{"formula": "NO adsorbate on Ru(0001)", "xc": "RPBE//rev-vdW-DF2", "remark": "the same calculation in rev-vdW-DF2 missed its lab check on binding energies", "harmonic free energy of adsorption at 10 Pa (200 °C) [eV]": -0.95, "harmonic free energy of adsorption at 10 Pa (300 °C) [eV]": -0.70, "harmonic free energy of adsorption at 10 Pa (400 °C) [eV]": -0.46}
{"formula": "CH2CCH2 adsorbed on Ir(111)", "xc": "rev-vdW-DF2", "remark": "this method missed its lab check on binding energies", "harmonic free energy of adsorption at 10 Pa (200 °C) [eV]": -1.29, "harmonic free energy of adsorption at 10 Pa (300 °C) [eV]": -1.01, "harmonic free energy of adsorption at 10 Pa (400 °C) [eV]": -0.74}
{"formula": "Ni(CO)4 adsorbed on Ni(111)", "xc": "optB88-vdW//rev-vdW-DF2", "remark": "the same calculation in rev-vdW-DF2 missed its lab check on binding energies; some starts fell apart, so it may be short-lived", "harmonic free energy of adsorption at 10 Pa (200 °C) [eV]": -1.40, "harmonic free energy of adsorption at 10 Pa (300 °C) [eV]": -1.14, "harmonic free energy of adsorption at 10 Pa (400 °C) [eV]": -0.88}
{"formula": "SiCl3CH3 surface species on a Mo3Si(110) slab with silicon termination", "xc": "rev-vdW-DF2", "remark": "this method missed its lab check on binding energies", "harmonic free energy of adsorption at 10 Pa (200 °C) [eV]": 0.73, "harmonic free energy of adsorption at 10 Pa (300 °C) [eV]": 0.97, "harmonic free energy of adsorption at 10 Pa (400 °C) [eV]": 1.21}
{"formula": "adsorbed AlH2(CH3) on Al/Co-terminated CoAl(110)", "xc": "rev-vdW-DF2", "remark": "this method missed its lab check on binding energies", "harmonic free energy of adsorption at 10 Pa (200 °C) [eV]": -2.49, "harmonic free energy of adsorption at 10 Pa (300 °C) [eV]": -2.25, "harmonic free energy of adsorption at 10 Pa (400 °C) [eV]": -2.01}
{"formula": "TiBr3 adsorbed on Si-terminated TiSi(210) (axes b < c < a)", "xc": "rev-vdW-DF2", "remark": "this method missed its lab check on binding energies", "harmonic free energy of adsorption at 10 Pa (200 °C) [eV]": -1.94, "harmonic free energy of adsorption at 10 Pa (300 °C) [eV]": -1.66, "harmonic free energy of adsorption at 10 Pa (400 °C) [eV]": -1.38}
{"formula": "adsorbed SiCl3N(CH3)2 on Ni/Si-terminated NiSi(111)", "xc": "rev-vdW-DF2", "remark": "this method missed its lab check on binding energies", "harmonic free energy of adsorption at 10 Pa (200 °C) [eV]": 0.73, "harmonic free energy of adsorption at 10 Pa (300 °C) [eV]": 1.02, "harmonic free energy of adsorption at 10 Pa (400 °C) [eV]": 1.31}
{"formula": "ScCp2Cl adsorbed on Al/Sc-terminated Al3Sc(111)", "xc": "r²SCAN+rVV10//rev-vdW-DF2", "remark": "the same calculation in rev-vdW-DF2 missed its lab check on binding energies", "harmonic free energy of adsorption at 10 Pa (200 °C) [eV]": -0.04, "harmonic free energy of adsorption at 10 Pa (300 °C) [eV]": 0.23, "harmonic free energy of adsorption at 10 Pa (400 °C) [eV]": 0.50}